Calculated properties

crystal & space group & case & method & remark & vacuum work function [eV] \\
\hline
PtAu & R-3m & (10-10) surface, 5.7 Å film & DFT (PBEsol) & - & 5.57 \\
(100) Ga$_3$Ir surface & No. 136 & thickness t = 6.5 Å & DFT (r2SCAN) & - & 4.30 \\
PdSb2 & Pa-3 & (111) surface, 3.7 Å film & DFT (PBE) & doubtful & 4.19 \\
SnBi & I-4m2 & (100) surface, 9.3 Å film & DFT (PBEsol) & - & 4.20 \\